Calculated properties

compound; symmetry; functional; net magnetic moment μ [μB/atom]
LaCu16Zn7AlGe7S32; Cm; B3LYP; 0.00
Hf₃NbSi₄As₄; C2/m, #12; r2SCAN; 0.00